Within r²SCAN+rVV10, a polar Pca2_1 Hf0.5Zr0.5O2(001) slab between the Ti faces of two TiN(111) electrodes shorted together (8 cation planes thick, ordered alloy, rock-salt TiN strained to fit the film, abrupt single-domain model, polarization counted from cubic fluorite, polarized from bottom to top, with one O vacancy between cation planes 2 and 3 from the bottom, on a site that is fourfold in the bulk, one per 79 Å², neutral cell, planes counted from the interface that the polarization points away from) (remark: not checked against measurements; the film became distorted at an interface) is found to have a cation ⟨q_Bader⟩ in cation layer 1 of 2.19 e, a cation ⟨q_Bader⟩ in cation layer 2 of 2.54 e, a cation ⟨q_Bader⟩ in cation layer 3 of 2.58 e, a cation ⟨q_Bader⟩ in cation layer 4 of 2.67 e, a cation ⟨q_Bader⟩ in cation layer 5 of 2.67 e and a cation ⟨q_Bader⟩ in cation layer 6 of 2.63 e.
a shorted parallel-plate capacitor made of (0001)-oriented WZ Al0.75Y0.25N and (111)-oriented, carbon-terminated TaC electrodes (8 cation planes thick, ordered alloy with zigzag chains of the rarer cation, rock-salt TaC strained to fit the film, abrupt single-domain model, planes counted from the interface that the polarization points away from) was studied in r²SCAN+rVV10 (remark: not checked against measurements; the electrode is strained by up to 6.2%), where its cation ⟨q_Bader⟩ in cation layer 1 equals 2.26 e, its cation ⟨q_Bader⟩ in cation layer 2 equals 2.27 e, its cation ⟨q_Bader⟩ in cation layer 3 equals 2.28 e, its cation ⟨q_Bader⟩ in cation layer 4 equals 2.28 e, its cation ⟨q_Bader⟩ in cation layer 5 equals 2.28 e and its cation ⟨q_Bader⟩ in cation layer 6 equals 2.28 e.
a shorted capacitor of polar (Pca21) HfO2 (111) between Ru(0001) electrodes (6 cation planes thick, hcp Ru strained to fit the film, abrupt single-domain model, polarization counted from cubic fluorite, with 1/2 O added for each outermost cation at its top interface, polarized toward the top interface, planes counted from the interface that the polarization points away from) was studied in r²SCAN+rVV10 (remark: not checked against measurements), where its cation ⟨q_Bader⟩ in cation layer 1 equals 2.57 e, its cation ⟨q_Bader⟩ in cation layer 2 equals 2.66 e, its cation ⟨q_Bader⟩ in cation layer 3 equals 2.66 e, its cation ⟨q_Bader⟩ in cation layer 4 equals 2.66 e, its cation ⟨q_Bader⟩ in cation layer 5 equals 2.66 e and its cation ⟨q_Bader⟩ in cation layer 6 equals 2.61 e.
Within r²SCAN+rVV10, tetragonal (P4mm) PbZr0.5Ti0.5O3(001) sandwiched between short-circuited Pd(001) electrodes (17 cation planes thick, ending in PbO, ordered alloy, fcc Pd strained to fit the film, single domain, planes counted from the interface that the polarization points away from) (remark: not checked against measurements; an interface reacted) is found to have a cation ⟨q_Bader⟩ in cation layer 1 of 1.29 e, a cation ⟨q_Bader⟩ in cation layer 2 of 2.43 e, a cation ⟨q_Bader⟩ in cation layer 3 of 1.39 e, a cation ⟨q_Bader⟩ in cation layer 4 of 2.45 e, a cation ⟨q_Bader⟩ in cation layer 5 of 1.40 e and a cation ⟨q_Bader⟩ in cation layer 6 of 2.45 e.
Within r²SCAN+rVV10, a w-Al0.67Sc0.33N(0001) capacitor (Pt(111) electrodes, shorted, V = 0) (8 cation planes thick, ordered alloy with zigzag chains of the rarer cation, fcc Pt strained to fit the film, abrupt single-domain model, with Ti in place of the metal of the electrode's first plane at its top interface, polarized away from the top interface, planes counted from the interface that the polarization points away from) (remark: not checked against measurements; an electrode reconstructed) is found to have a cation ⟨q_Bader⟩ in cation layer 1 of 2.15 e, a cation ⟨q_Bader⟩ in cation layer 2 of 2.22 e, a cation ⟨q_Bader⟩ in cation layer 3 of 2.23 e, a cation ⟨q_Bader⟩ in cation layer 4 of 2.23 e, a cation ⟨q_Bader⟩ in cation layer 5 of 2.22 e and a cation ⟨q_Bader⟩ in cation layer 6 of 2.23 e.